Calculated properties

wurtzite ZnO co-doped with Na (8.33% of cation sites) and Ga (8.33% of cation sites), cell relaxed to zero stress, single Zn40Na4Ga4O48 SQS, all units switched together via the layered hexagonal phase | DFT-LDA (remark: not checked against measurements) | polarisation switching barrier: 80.2 meV per formula unit | total energy change on polarization reversal with the dopant configuration frozen: 4.1 meV per formula unit | half the switched polarization along c: 86.1 μC/cm2
α-cristobalite SiO2(101) slab with 4.9 single Si–OH groups per square nanometer of surface, reaction Ga-O-H* + SiMe3(NMe2) → Ga-O-SiMe3* + HNMe2 (next cycle's ligand exchange; following O-H* + GaMe3 → O-GaMe2* + CH4 and then O-GaMe2* + H2O → O-GaMe(OH)* + CH4 and then O-GaMe(OH)* + H2O → O-Ga(OH)2* + CH4; the grafted Ga is bonded to one O and one OH of the surface), lateral cell size 1.63 nm² | r2SCAN+rVV10 (remark: includes a rearrangement of the surface; the starting surface has a lower form) | ΔZPE of adsorption prior to reaction: 0.00 eV
surface reaction CH3CH2I_ads → CH3CHI_ads + H_ads on Ru(0001) with 4.9 × 10¹⁴ cm⁻² of preadsorbed C2H5, lateral cell area: 1.02 nm² | RPBE//rev-vdW-DF2 (remark: the layer has a lower arrangement that the search missed; the barrier may be too high, as the path starts above the reactants' lowest state; the layer rearranges into a higher form than its reference, and a lower one may exist; the search may have missed a lower arrangement of the layer; a reactant or product has no intact minimum; the clean surface's value is doubtful) | transition-state energy relative to that on the clean surface, both referenced to the gas phase: 2.46 eV
H segregated at the Σ9 (221)[1-10] symmetric tilt grain boundary in bcc W, solute concentration at the boundary of 1 atom/0.90 nm² | DFT (PBEsol) (remark: the same calculation in r2SCAN missed its lab check) | segregation energy at the most stable site, relative to an interstitial site in bulk W (negative = favorable segregation): -0.99 eV
the reaction Ir(acac)(CO)* → Ir(acac)* + CO* on Si-terminated IrSi(011) (axes b < a < c), acac: acetylacetonate | RPBE//rev-vdW-DF2 | activation energy from the adsorbed reactant: 1.67 eV
a layer of atomic F on the Si-terminated PtSi(011) surface, axes b < a < c, 10.1 F atoms/nm² | r2SCAN+rVV10 on rescaled rev-vdW-DF2 geometries (remark: the same calculation in rev-vdW-DF2 missed its lab check on pure metals; the layer reconstructs the surface, and other reconstructions may be lower; metastable, as a structure with a displaced host atom lies lower) | average binding energy per F with μ_F = E(HF, g) − ½ E(H2, g), negative if exothermic: -1.42 eV
amorphous In-Ga-Zn oxide (In:Ga:Zn = 2:1:2), O atom (neighbours Ga at 1.90 Å (which has 4 O), Zn at 2.02 Å (4 O), In at 2.13 Å (5 O), In at 2.32 Å (5 O); 1.67 Å from the defect) at an O vacancy (charge +2; the missing O was bonded to 2 In, 1 Ga and 1 Zn; nearest metals Ga at 1.6 Å, Zn at 2.1 Å, In at 2.6 Å, In at 2.8 Å and Zn at 3.4 Å), 1 eV broadening, energy scale calibrated to ZnO's measured peak | r2SCAN with half a core hole (remark: such values missed their lab check; a learned potential made the glass) | photon energy at which the O K-edge absorption cross section first reaches 0.25 Mb: 531.91 eV | center of gravity of the O K-edge absorption from 528 to 548 eV: 538.86 eV | position of the 1st of 4 absorption peaks at the O K edge: 534.1 eV | position of the 2nd of 4 oxygen K-edge absorption peaks: 538.7 eV | O K-edge XAS peak energy E_peak (3rd of 4): 543.8 eV | E_peak (O K-edge XAS, peak 4 of 4): 546.4 eV
solid Fe(C10H14O2)(CO)3 (C10H14O2 has SMILES CC(=O)OC1=CC(C)(C)CC=C1), molecular crystal, space group P-1, 2 formula units per primitive cell | rev-vdW-DF2 | density ρ: 1.567 g cm⁻³ | wavenumber of the softest optical mode at Γ: 30 cm⁻¹